When K2Pb2O3 [I213, #199] is calculated with r2SCAN, the electron density-of-states effective mass is 2.08 m0, the minimum directional electron effective mass is 0.51 m0, the effective electron mass mn* in the direction of largest mass is 0.51 m0, the splitting between the lowest and next conduction bands at the conduction band minimum is 0.50 eV, the hole DOS mass is 0.32 m0 and the smallest principal effective mass of holes is 0.34 m0.
We ran r2SCAN+rVV10 on CsHoS2 [P63/mmc] (remark: 4f moments left out) and found that its magnetic moment is 0.00 μB per atom.
When phenakite-type BeP2N4 (element: Be, hole: whole) is calculated with r2SCAN, with a whole hole, the Be K-edge E0 (first inflection, FCH) is 116.0 eV, the Be K-edge first-peak energy with a full core hole is 116.5 eV, the cross-section σ at the first beryllium K-edge NEXAFS peak with a full 1s hole is 7.12 Mb and the Be K-edge XANES main peak position with a full core hole is 116.5 eV.
We ran rev-vdW-DF2 on InGaS2 [I4/mcm] and found that its atomic volume is 23.0 Å^3/atom.
We ran HSE06 on rock-salt BeO and found that its magnetic moment is 0.00 μB per atom.
When Tb2Rh2In [Immm, #71] is calculated with a learned potential, quasi-harmonic to first order, on a structure that the potential relaxed and DFT didn't, the direction-averaged linear CTE at 300 K (MLIP) is 10.4 ppm/K, the linear thermal expansivity α averaged over 300–1000 K with a machine-learned force field is 10.6 ppm/K, the Grüneisen γ (300 K, ML potential) is 1.78, the thermal pressure coefficient αK_T at 300 K (MLIP) is 3.42 MPa/K, the linear thermal expansion coefficient along the a axis at 300 K from a machine-learning potential is 4.9 ppm/K and the coefficient of thermal expansion in the b direction at 300 K calculated with a machine learning interatomic potential is 9.6 ppm/K.
We ran r2SCAN+rVV10 on CsNbS3 [Cmc21, #36] and found that its atomic volume is 28.2 Å^3/atom.
We ran r2SCAN on LuY(BO3)2 [R-3, #148] and found that its atomic volume is 11.6 Å^3/atom.
We ran anisotropic Eliashberg theory in r2SCAN on Ti5AlC3H [P3m1, #156] and found that its anisotropic Eliashberg Tc (r2SCAN) is 0.7 K.
When AsCl5 [Pmmn] is calculated with r2SCANh, the magnetic moment is 0.00 μB per atom.
When AlB2-type ThSi2 is calculated with r2SCAN, the phonon-limited resistivity along the most conductive direction at 300 K is 12.41 μΩ·cm, the resistivity anisotropy ρ_max/ρ_min is 1.83, the phonon-limited resistivity at 77 K from the Ziman formula (r2SCAN) is 1.93 μΩ·cm, the r2SCAN phonon-limited TCR at 300 K is 0.392 % per K, the electron transport lifetime τtr at 300 K (Drude model, r2SCAN) is 11.1 fs and the plasma energy ħω_p (r2SCAN) is 5.49 eV.
We ran r2SCAN on ThMn2Al20 [Fd-3m] (remark: the magnetic order is undecided) and found that its magnetic moment is 0.21 μB per atom.
When triclinic CuWO4 is calculated with r2SCAN, the magnetic moment is 0.00 μB per atom.
When BaRuHgGe [P4/nmm, #129] is calculated with r2SCAN, the minimum over directions of the r2SCAN phonon-limited resistivity ρ at 300 K is 49.82 μΩ·cm, the r2SCAN electrical resistivity anisotropy ratio (max/min) is 2.16, the phonon-limited resistivity at 77 K from the Ziman formula (r2SCAN) is 13.20 μΩ·cm, the r2SCAN phonon-limited TCR at 300 K is 0.344 % per K, the electron transport lifetime τtr at 300 K (Drude model, r2SCAN) is 8.6 fs and the plasma energy ħω_p (r2SCAN) is 3.06 eV.
We ran r2SCAN on Be2Br3F [P-31m] and found that its formation energy per atom is -1.73 eV atom⁻¹.
We ran PBEsol with the coupling to phonons on Sc2Ti3CN4 [R-3m, #166] and found that its Sommerfeld constant γ is 8.21 mJ/(mol K²).
We ran r2SCAN+rVV10 on NaHfSe2 [P63/mmc, #194] and found that its atomic volume is 21.7 Å^3/atom.
When Sr2ZnTeO6 [I4/m] is calculated with r2SCAN, the conduction-band effective mass is 0.35 m0.
When Ca2Co3NiB4 [C222, #21] is calculated with r2SCAN, from the optical spectrum, the plasma frequency ωp of the free electrons is 3.54 eV.
We ran r2SCAN on Zintl phase NaTl and found that its calculated density is 7.19 g/cm³, its formation energy ΔEcp relative to the most competing phases is -16 meV per atom, its atomization energy per atom is 1.75 eV atom⁻¹ and its electronic DOS g(EF) is 0.26 per eV per atom.
We ran PBE0 on Tm3ScTe6 [C2/m, #12] and found that its atomic volume is 32.4 Å^3/atom.
When Li4CaAs2 [P63/mmc] is calculated with r2SCAN, the formation energy per atom is -0.97 eV atom⁻¹.
We ran r2SCAN on AuReO4 [Cmcm, #63] and found that its atomic volume is 16.9 Å^3/atom.
We ran r2SCAN on MgZnNF [P-6m2] and found that its calculated density is 4.29 g/cm³, its formation energy ΔEcp relative to the most competing phases is 220 meV per atom and its atomization energy per atom is 3.65 eV atom⁻¹.